Calculated properties

## GeH$_{4}$ (P2$_{1}$2$_{1}$2$_{1}$)
r2SCANh results
computed smallest valence-to-conduction band gap at the same k-point: 7.141 eV